According to r²SCAN on r²SCAN+rVV10 geometries, a C atom (bonded to H and 2 C, and to W of the surface; one of 2 alike) of intact adsorbed PhSH on clean W(110) surface (at a coverage of 0.88/nm²) (remark: at best metastable, as a reacted form is lower) has a Bader atomic charge q(C) in the electronic ground state of -0.20 e, a Bader charge of C with the core hole (hole charge included) of -1.25 e and an increase in the adsorbate's Bader electron population with the core hole (an overestimate of the charge transfer) of 0.85.